Simulation summary

Compound  Symmetry  Method  Onset of direct absorption at 1 per μm [eV]  Theoretical onset above band gap [eV]  Onset of direct absorption at 10 per μm [eV]  Direct absorption at 589 nm [per μm]  Efficiency of an ideal solar cell 0.5 μm thick by direct absorption [%]
InLaLi2O4  I-42m  r²SCAN shifted to the HSE06 gap  4.73  0.07  5.12  0.00  0.0